DFT results

HSE06 hybrid DFT gives KEuPO4 (Pnma) a calculated direct gap Eg^dir of 3.39 eV.
r2SCAN+rVV10 predicts that Mg4Te3S (Pmn2_1) has an effective mass of holes in the a direction of 0.48 m0, a hole effective mass along the c axis of 2.5 m0 and a hole effective mass along the b axis of 8.2 m0.